Simulation summary

DFT-LDA run on Ta4Ga2C, (100) slab, ~7 Å thick, indexed on the ordered crystal's axes finished: calculated bandgap energy = 0.00 eV
DFT (PBEsol) run on CsMnBr3 (P63/mmc), (10-10) surface, 19.6 Å film (remark: not the ground state) finished: magnetic moment per atom = 1.00 μB per atom
r²SCAN-L run on Ru2RhNi2Al5 (P4mm), neutral Ru vacancy (8-fold site), 40-atom cell, from the pure elements (remark: doubtful: it includes the strain energy of another functional's geometry) finished: formation energy E_f = 1.32 eV
hybrid DFT (HSE06) run on orthorhombic LaNi2SbC (Cmcm) finished: ΔHf = -0.33 eV atom⁻¹
DFT (PBEsol) run on Rb2NiCl5 (I4mm), (100) surface, 7.0 Å film finished: magnetic moment per atom = 0.12 μB per atom
MS1 run on monoclinic MoRu6(100) surface (C2/m), 8.4 Å thick layer (remark: doubtful: it includes the strain energy of another functional's geometry) finished: γ_surf = 3.29 J m-2
DFT (PBEsol) run on PuRu2Si2 (I4/mmm), In substituting for Si, 1 in 10 finished: unit cell dimension a = 4.129 Å, cell length c = 9.786 Å, mean distance between the dopant and its 5 nearest neighbours = 2.605 Å, relative change in mean atomic volume = 2.507 %
MACE-MPA-0+D3(BJ) (machine-learned potential) run on In3Si3PTe8 (P1), close pair finished: pair interaction energy (negative = attractive) = 0.053 eV
HSEsol+SOC run on MgTiIrGa (F-43m) finished: calculated bandgap energy = 1.49 eV
DFT (r2SCAN) run on tetragonal CoPtCu(100) surface (I4mm), 6.7 Å thick layer finished: magnetic moment per atom = 0.79 μB per atom
N12 run on tetragonal Cu4As(110) surface (I4/m), 4.1 Å thick layer finished: average DOS within approximately ±0.2 eV of the Fermi level = 0.565 states/eV per atom
hybrid DFT (HSE06) run on monoclinic SnSeTe(110) surface (C2/m), 3.8 Å thick layer (remark: doubtful: this k-mesh is coarse for a metal) finished: ionisation energy = 6.29 eV
SCAN+rVV10 run on orthorhombic Ta2SbO7F (Cmmm) finished: CBM effective mass = 0.33 m0
HSE12s+SOC run on CaPdPtGe2 (I-4m2), (100) surface, 4.3 Å film finished: calculated bandgap energy = 0.00 eV
r²SCAN+D3(BJ)-ATM run on tetragonal Cs2VF4(100) surface (I4/mmm), 8.5 Å thick layer (remark: not the ground state) finished: electron affinity χ = 0.48 eV
hybrid DFT (HSE06) run on orthorhombic Pd3CuZn(001) surface (Cmcm), 4.0 Å thick layer finished: average DOS within approximately ±0.2 eV of the Fermi level = 0.316 states/eV per atom
DFT (r2SCAN) run on cubic Ba2LuWO6 (Fm-3m), substitutional yttrium impurity at the lutetium site, site fraction 1/4 finished: unit cell dimension a = 8.344 Å, mean distance between the dopant and its 6 nearest neighbours = 2.222 Å, relative change in mean atomic volume = 0.694 %
hybrid DFT (HSE06) run on rhombohedral LaSc3O6 (R3) finished: ΔHf = -3.70 eV atom⁻¹
hybrid DFT (HSE06) run on orthorhombic As2Se5 (Fdd2), substitutional iodine impurity at the selenium site (next to 1 As and 1 Se), site fraction 1/20 (remark: doubtful: a missing or small moment may come from starting with too little spin, or none) finished: calculated widest band gap in the vicinity of the Fermi level = 1.173 eV, calculated HOMO-LUMO gap = 0.000 eV, total magnetic moment per cell = 0.000 μ_B, maximum local spin moment = 0.000 μ_B
DFT (PBEsol) run on orthorhombic CaNiSi2(001) surface (Cmcm), 3.9 Å thick layer finished: γ_surf = 1.40 J m-2
DFT (PBEsol) run on tetragonal WMo2Co2(110) surface (I4mm), 4.4 Å thick layer finished: mean NN distance = 2.388 Å, film thickness (nucleus to nucleus) = 2.107 Å, shortest interatomic contact = 2.336 Å
MS0 run on Ca2Pt3NiSi4 (P-4m2), neutral Si vacancy (site 2 of 3), 30-atom cell finished: average DOS within approximately ±0.4 eV of the Fermi level = 0.508 states/eV per atom
hybrid DFT (HSE06) run on MnPtCuAl, (110) slab, around 11 angstroms thick, outermost aluminum swapped out for indium finished: magnetic moment per atom = 1.10 μB per atom
DFT (r2SCAN) run on CdSn8 (I4/mmm) finished: volume per atom = 26.8 Å3/atom
DFT (PBEsol) run on rhombohedral CdZn2S2Se(11-20) surface (R3m), 3.9 Å thick layer finished: electron affinity χ = 3.50 eV
DFT-LDA run on triclinic HMnCl3 (P-1), neutral manganese vacancy, 30-atom supercell (remark: not the ground state) finished: total magnetic moment per cell = 23 μ_B, maximum local spin moment = 4.295 μ_B
hybrid DFT (HSE06) run on monoclinic Al2PAs (C2), neutral aluminum vacancy (next to 2 As and 2 P), supercell size: 36 atoms, reference: pure elements (remark: doubtful: it includes the strain energy of another functional's geometry) finished: formation energy E_f = 4.48 eV
GAM run on GeS2 (Fdd2), Mn substituting for Ge (site 1 of 2), 1 in 12 finished: calculated HOMO-LUMO gap = 0.509 eV
DFT (PBEsol) run on trigonal MgSnCoF6 (P312) finished: reciprocal of the direction-averaged inverse hole effective mass = 4.115 m0, Hill shear modulus = 24.99 GPa, VRH Young's modulus = 67.52 GPa, single-crystal elastic constant C11 = 116.1 GPa, single-crystal elastic constant C12 = 66.84 GPa, single-crystal elastic constant C13 = 60.99 GPa
DFT (r2SCAN) run on Zr3IrRhAuZn3 (P3), Fe substituting for Ir, 1 in 6 finished: substitution energy = 2.29 eV
DFT (r2SCAN) run on stannite Cu2CdGeTe4, substitutional palladium impurity at the cadmium site, site fraction 1/4 finished: substitution energy = 0.78 eV
hybrid DFT (HSE06) run on orthorhombic SrLaAgSTe2(010) surface (Cmcm), 21.6 Å thick layer finished: electron affinity χ = 2.44 eV